With WC, we obtain for cubic magnesium tin selenide (MgSn3Se4) (Pm-3m, no. 221) an electronic DOS in a window of about ±0.4 eV centered on the Fermi energy of 0.074 states/eV per atom, a VRH shear modulus G of 30.15 GPa, a Hill Young's modulus EH of 76.88 GPa, a highest Γ-point phonon frequency of the simulation cell of 102.8 1/cm, a polycrystalline Poisson's ratio ν (Hill average) of 0.275 and a polycrystalline longitudinal sound velocity of 4.163 km s⁻¹.
Calculations on rhombohedral Sn2Si2Ge3C (R3m, no. 160) with PBEsol yield an electronic DOS in a window of about ±0.4 eV centered on the Fermi energy of 0.121 states/eV per atom.
Calculations on a Ga substitutional on Si in C54-TiSi2 (25% Ga doping) with PBEsol yield an electronic DOS in a window of about ±0.4 eV centered on the Fermi energy of 0.518 states/eV per atom.
Calculations on rhombohedral Li3Al2 intermetallic (R-3m, no. 166) with LDA yield an electronic DOS in a window of about ±0.4 eV centered on the Fermi energy of 0.190 states/eV per atom.